Compound	Space group	Method	Result
MgZrO3	R3c	r2SCAN+U	calculated minimum direct band gap 5.31 eV
GaBa2O3	#14	DFT (r2SCAN)	calculated minimum direct band gap 2.26 eV
VSc2Te5	#12	r2SCAN+rVV10	crystallographic density Dx 5.65 g cm⁻³; energy above the lowest-energy combination of other phases 102 meV atom⁻¹; cohesive energy Ec 4.24 eV per atom; D(EF) 0.36 per eV per atom
VMnMg2O4	#166	r2SCAN+U	rigidity modulus 106 GPa; Young's modulus of elasticity 263 GPa